Simulation summary

Crystal	Symmetry	System	Functional	Remark	Formation enthalpy [eV]
Ca2MgAu4Ga3	P-4m2	Au_Ga^0 center (4-fold site), 30-atom supercell, elemental reference states	GGA-PBEsol	-	0.15
HfTa3Si2	Fmm2	C_i^0 center, 36-atom supercell, elemental reference states	GGA-PBEsol	-	1.22
CsK2Au3Sb2	R-3m	neutral Cs-on-K antisite, 32-atom cell, from the pure elements	GGA-PBEsol	-	0.07
RhTe6Cl3	R-3c	V_Te^0 center, 40-atom supercell, elemental reference states	rVV10	-	1.23
Mg14CuAl	P-6m2	V_Mg^0 center (next to 2 Al and 10 Mg), 48-atom supercell, elemental reference states	HSE	doubtful: it includes the strain energy of another functional's geometry	0.86
2H-WTe2	-	V_W^0 center, supercell of 24 atoms, under tellurium-rich conditions	rev-vdW-DF2	-	2.22
NaAlSi	P4/nmm	V_Na^0 center, 24-atom supercell, elemental reference states	LDA	doubtful: it includes the strain energy of another functional's geometry	1.22
Pt4SSe5Te2	P1	V_Pt^0 center (site 1 of 4), 24-atom supercell, elemental reference states	rVV10	-	2.44
ordered Ge0.25Si0.75	Pmmn	Si_Ge^0 center, supercell of 32 atoms, under silicon-rich conditions	GGA-PBEsol	-	0.01
Sr2Au4InSi3	P-4m2	neutral Au vacancy (site 1 of 3), 30-atom cell, from the pure elements	GGA-PBEsol	-	1.39
K3H2F	I4/mmm	V_K^0 center (next to 4 F and 2 H), 30-atom supercell, elemental reference states	r²SCAN	-	3.52
Pt2S2SeTe	P2/m	V_Pt^0 center (next to 4 S and 2 Se), 24-atom supercell, elemental reference states	rVV10	-	2.13